DFT results

- indium sulfide, substitutional Br on the S site (BrS) (site 3 of 3) in a sheet, 1 of 12 replaced: PBEsol (remark: doubtful) net μ_spin per cell 0.000 Bohr magnetons, largest on-site spin moment 0.000 Bohr magnetons